MgLa2 in Cmcm, biaxial ε∥ = -1%, (001) plane | SevenNet-l3i5 (machine-learned potential) | cell volume per atom: 32.8 A^3/atom
NbW4TiC6 in P-6m2 | AM05 | cell volume per atom: 10.4 A^3/atom
Sn4HgPbS2Te4 in Cm | optB86b-vdW | calculated E_gap: 0.20 eV
BeZn4SeTe4 in Imm2 | HSEsol | calculated lowest direct bandgap: 2.248 eV
SrLaAuS3 in Cmcm, at the lattice parameters of SrYAuS3 | MACE-MPA-0 (machine-learned potential) (remark: without LO-TO splitting) | highest-frequency Γ mode without LO–TO splitting: 286 cm-1
Be2C3 in Pnnm | GLLB-SC | electron effective mass m*: 0.37 m0
Na2SrSnBr6 in R3, at the lattice parameters of Na2CaSnBr6 | DFT (r2SCAN) | mean distance to the closest neighbouring atom: 2.893 Å | ⟨dNN⟩ (Sr site, 6-fold coordination): 3.038 Å
CaAuZn2Si in I4mm, uniaxial [100] strain of -1.2% | DFT (r2SCAN) | cell volume per atom: 18.5 A^3/atom
Co2SbAsS2 in P21 | HISS | calculated E_gap: 1.82 eV
VFeSb in P63/mmc | HSE12 | calculated E_gap: 0.00 eV
Pb7S5Se2 in R-3m | PET-OMAD-S (machine-learned potential) | ΔEf: -0.54 eV atom⁻¹
YCuAu4 in R3m | hybrid DFT (HSE06) (remark: doubtful: it includes the strain energy of another functional's geometry) | ΔEf: -0.48 eV atom⁻¹
Mo2Ru2CoIrSi6 in Fmm2, [010], [001] shear strain component = +3.6% | BEEF-vdW | electronic density of states near the Fermi level (within about 0.4 eV): 0.451 states/eV per atom | strain energy per atom: 1.518 meV atom⁻¹ | τ: 1.062 GPa
LuSc3S4F4 in I4mm | DFT (r2SCAN) | cell volume per atom: 14.2 A^3/atom
Mg2TiO4 (dimagnesium titanate) in Imma | DFT (PBEsol) | ΔEf: -2.94 eV atom⁻¹; vs experimental value: Mg2TiO4 (Fd-3m): formation enthalpy = -2164 kJ/mol (298 K)
NiAuIn2 in P-3m1 | RPA@r²SCAN | ΔEf: -0.18 eV atom⁻¹
ScSbS2 in C2/c | DFT (PBEsol) | cell volume per atom: 23.0 A^3/atom
Pb4O2F2IBr in Cmm2 | DFT (LDA) (remark: doubtful: it includes the strain energy of another functional's geometry) | excess enthalpy over a mechanical mixture of Cmme Pb2OFI and Cmme Pb2OFBr: 4.951 meV atom⁻¹
ScTlSnBr6 in P312, uniaxial [1-100] strain of -0.75% | DFT (r2SCAN) | mean high-frequency relative permittivity: 4.139 | isotropically averaged refractive index n(λ → ∞): 2.034
ordered Mg0.25Cd0.25Zn0.5Se in I-42m | PET-MAD-S 1.6+D3(BJ) (machine-learned potential) | lowest zone-center optical phonon frequency (negative if imaginary): 60.97 cm-1 | average lattice thermal conductivity at 300 K: 8.282 W m-1 K-1 | phonon thermal conductivity κph in the plane normal to c at 300 K: 8.695 W m-1 K-1 | c-axis κ_lat at 300 K: 7.457 W m-1 K-1 | isotopically pure lattice thermal conductivity κ_pure at 300 K, averaged over x, y and z: 8.595 W m-1 K-1
ordered Sc0.5Al0.5N in P4/nmm, pressure: 4.5 GPa | PET-OMAD-S (machine-learned potential) (remark: without LO-TO splitting) | highest-frequency Γ mode without LO–TO splitting: 781 cm-1
ordered Mg0.4Cd0.6S in I-4m2 | HSE12 | calculated lowest direct bandgap: 3.250 eV
FeNbF6 in Fm-3m | PBEsol+SOC | magnetic moment per atom: 0.38 μ_B/atom
Mn2P (dimanganese phosphide) in I4/mcm | PET-OMAD-S (machine-learned potential) | lowest zone-center optical phonon frequency (negative if imaginary): 199.9 cm-1
MoWIrNi in Fmmm | DFT (r2SCAN) | electronic density of states near the Fermi level (within about 0.4 eV): 0.683 states/eV per atom | maximum zone-centre vibrational frequency of the computational cell: 244.0 cm-1 | excess enthalpy over a mechanical mixture of Pmmm Mo2IrNi and Pmmm W2IrNi: -2.479 meV atom⁻¹
Heusler ZrPd2In | TM | electronic density of states near the Fermi level (within about 0.2 eV): 0.678 states/eV per atom | Fermi-surface average of vF: 3.837 10⁵ m/s
Ca4PSbO in I4mm | DFT (r2SCAN) | cell volume per atom: 24.0 A^3/atom
HgP2 in Pna21, uniaxial [001] strain of +1.5% | DFT (PBEsol) (remark: without LO-TO splitting) | highest-frequency Γ mode without LO–TO splitting: 454 cm-1
SrZn2CdGa in I4mm | DFT (PBEsol) | electronic density of states near the Fermi level (within about 0.2 eV): 0.443 states/eV per atom | G_VRH: 23.44 GPa | VRH Young's modulus: 61.57 GPa | C11: 103.0 GPa | C12: 16.59 GPa | C13: 42.69 GPa
LiRhSSe in R3m | N12 | cell volume per atom: 17.4 A^3/atom
Mn2Ni3Ag in P4/mmm | vdW-DF-cx (remark: doubtful: it includes the strain energy of another functional's geometry) | ΔEf: 0.09 eV atom⁻¹
ScSeF in C2/m | SG4 | electron effective mass m*: 0.86 m0